With PBEsol on rescaled r²SCAN geometries, we obtain for B trapped at a vacancy of N in MoN (Pnma) (B next to 6 Mo, including the vacancy's formation, B taken from α-rhombohedral B, removed N referred to the pure element) (remark: not checked against measurements; the defect's cell may have distorted, which slightly raises its energy) a solution energy E_sol excluding zero-point energy of 1.41 eV.
Calculations on an Ir_Al center in aluminium nitride (charge 0, spin 1, about C3v symmetry, nucleus: Ir with 4 N at 2.06 to 2.07 Å, part of the defect and with the most spin) with PBEsol on HSE06 geometries (remark: transition-metal guests' couplings missed their lab check; the orbital term is left out, and may be large; the isotropic part lacks core polarization) yield an anisotropic ¹⁹³Ir hyperfine constant b (A∥ = a + 2b) of -19.9 MHz.
With HSE06, we obtain for the (Ge_Zr–Ta_Zr) defect complex in m-zirconium oxide (lowest formation energy configuration for each q) (remark: not checked against measurements) a charge-state +1 relaxation volume, Fermi level pinned to the valence band edge of -7.8 Å³, a defect relaxation volume in charge state +1 at EF = E_CBM of -8.4 Å³, a dΔE_f/dε for (001) in-plane biaxial strain (positive in tension), q = +1, εF = 0 at the VBM of 307 meV/% and a rate of change of formation energy with axial tensile strain, stress applied along [100] only, charge +1, electron chemical potential at the valence band maximum of 98 meV/%.
Calculations on SiF2I2* dissociation to SiF2I* and I* on Mo/Si-terminated t-MoSi2(110) with r²SCAN+rVV10//rev-vdW-DF2 (remark: not checked against measurements) yield an energy of reaction with all species adsorbed separately of -1.00 eV.
With r²SCAN+rVV10, we obtain for initially bare β-Si3N4(10-10), after adsorbing 13.6 H per nm² (1.32 nm² cell) (remark: a rebuilt layer, which a real surface needn't reach) a Q_Bader (mean, before modification) of surface Si that ends up bonded to 1 added H of 3.13 e, a mean Bader charge of surface Si bonded to 1 added H, after modification of 3.12 e, a ⟨d(Si–N)⟩ of the intact back bonds before modification for surface Si bonded to 1 of the added H atoms of 1.698 angstrom and a post-modification average Si–N back-bond distance (unbroken bonds) at surface Si sites with 1 added H of 1.736 angstrom.
Calculations on Ga on Al's site next to Y on Al's site in alpha-Al2O3 (R-3c) (charge -2, atom: Ga with 6 O at 2.00 to 2.57 Å, part of the defect) with PBEsol ΔSCF on r²SCAN geometries (remark: such values missed their lab check, which had only other elements) yield a Ga 2p XPS chemical shift vs. Ga on the Al site (q = 0) of -2.78 eV.
With rev-vdW-DF2, we obtain for the band of the O-H stretch of OH bonded to Si (one mode per cell) at the reacting site after the step Ta-O-H* + HfCl4 → Ta-O-HfCl3* + HCl (earlier: TaCl5 binds at O-H and loses Cl as HCl, then H2O replaces the grafted group's Cl with OH, releasing HCl (four times)) on α-cristobalite SiO2(101) with 4.9 single silanols per nm² (1.6 nm² cell) (remark: not checked against measurements; the product may have lower forms) an infrared intensity per cell for polarization perpendicular to the surface of 2.8 km/mol.
Calculations on boron nitride (P6_3/mmc) (layered hexagonal structure, (0001)[1-100] shear, other stresses relaxed) with r²SCAN+rVV10 yield a separation of the boron–nitrogen neighbours most extended by the load when sheared to 8.2% strain of 1.443 angstrom, a separation of the boron–nitrogen neighbours most extended by the load when sheared to 8.8% strain of 1.443 angstrom, a separation of the boron–nitrogen neighbours most extended by the load when sheared to 9.6% strain of 1.443 angstrom and a separation of the boron–nitrogen neighbours most extended by the load when sheared to 10.5% strain of 1.443 angstrom.
Calculations on an O atom (bonded to 3 In and 1 Zn; 2.95 Å from the defect) at interstitial H (charge -1; as a hydroxyl; nearest metals Zn at 2.3 Å, Zn at 2.5 Å, In at 2.6 Å, In at 2.6 Å and In at 2.8 Å) in amorphous In-Zn oxide (In:Zn = 1:2) with r2SCAN (remark: not checked against measurements; a learned potential made the glass; it may ionize in a larger cell; metals trap two of the electrons, and in HSE06 such forms are almost never as stable as charge +1; includes a lasting rearrangement of the glass; without the cell's charged background, about 0.2 eV higher per unit of positive charge; with the core hole its sign may differ) yield an initial-state O 1s core-level binding energy shift relative to the O average in the defect-free film of 0.00 eV and an initial-state chemical shift of the O 1s XPS binding energy from the same atom's defect-free value of 0.17 eV.
With r²SCAN+rVV10, we obtain for a free-standing (101) slab of tetragonal (P42/nmc) Hf0.5Zr0.5O2 with 3 cation layers (Miller indices w.r.t. a = 3.6, b = 3.6, c = 5.2 Å, alternating Hf/Zr planes, free in-plane lattice, areas normalized to the unrelaxed cut, clean) (remark: not checked against measurements; the k-mesh can miss a band edge) a depth of the valence band maximum below the higher of the two surface vacuum levels of 7.45 eV, an IE (lower-E_vac face) of 7.42 eV, an electron affinity (E_vac − EC), higher-E_vac face of 2.96 eV and an electron affinity of the surface with the lower vacuum level of 2.93 eV.
Calculations on the gas-phase reaction Zr(CH3O)2Cl2 + CH3OH → Zr(CH3O)3Cl + HCl with ωB97X-D3(BJ) yield a reaction entropy change ΔS at 298 K and a pressure of 1 bar of -13.6 J/(mol K) and a ZPE correction to ΔH_rxn of -12.0 kJ/mol.
Calculations on a surface Ti atom (bonded to 5 O, and to O of the adsorbate; 2.7 Å below the adsorbate-free surface's top heavy atom; one of 2 alike) beside intact adsorbed RuO4 on chlorinated rutile TiO2(110), with 2.6 terminal Cl and 2.6 bridging Cl per nm² (θ = 0.87 nm⁻²) with r²SCAN on r²SCAN+rVV10 geometries (remark: less sure, as electrons probably drifted into a level that the hole pulls down) yield an atoms-in-molecules (AIM) charge on Ti with the core vacancy present and its charge counted of 2.09 e.